* HfIn2 (Cmmm), (010) surface, 6.7 Å film: GGA-PBEsol surface energy 1.3 J/m^2
* MgY2Ni (P4/mmm), Al incorporated on the Ni sublattice, 25% Al doping: GGA-PBEsol electronic density of states near the Fermi level (within about 0.4 eV) 0.829 states/eV per atom
* Y3PtIn3Sn2, (10-10) film, about 13 Å thick (on the ordered crystal's own axes), with Si for the outermost Sn: HSE12s+SOC electronic density of states near the Fermi level (within about 0.2 eV) 0.296 states/eV per atom
* Ti2Cu3Al3 (Pmmm), Hg incorporated on the Al sublattice (site 2 of 3), 1 of 12 replaced: HSE06 electronic density of states near the Fermi level (within about 0.4 eV) 0.562 states/eV per atom
* Ga2SiTe (I-42d), neutral antisite Te on the Ga sublattice, 64-atom supercell: GGA-PBEsol calculated largest gap near E_F 0.357 eV, calculated ε(lowest unoccupied) − ε(highest occupied) 0.000 eV
* V2SnO6 (Cm): GGA-PBEsol calculated band gap E_g 0.0 eV
* HfTa3C2 (P63/mmc), neutral interstitial H atom, 48-atom supercell, elemental reference states: SOGGA (remark: doubtful: it includes the strain energy of another functional's geometry) E_f -1.0 eV
* WFe2Pt3 (P4/mmm): EAM (force field) volume per atom 14 Å3/atom